DFT results

When AlIn3Se4 [P1] (P1 atomic arrangement with 50% mixed pairs) is calculated with r2SCAN+D3(BJ), the total-energy difference E − E(ordered Cm) is -9.823 meV atom⁻¹.

When Cd2Zn2Hg2S3Se3 [P1] (P1 order with 75% unlike pairs) is calculated with HSE (remark: doubtful: it includes the strain energy of another functional's geometry), the total-energy difference E − E(ordered Cm) is -10.57 meV atom⁻¹.

We ran HSE on LiCu2TaSeS3 [Ima2] and found that its total-energy difference E − E(ordered Cm) is 1.397 meV atom⁻¹.

We ran HSE on MoW3Rh8 [P-1] (remark: doubtful: it includes the strain energy of another functional's geometry) and found that its total-energy difference E − E(ordered Cm) is 0.071 meV atom⁻¹.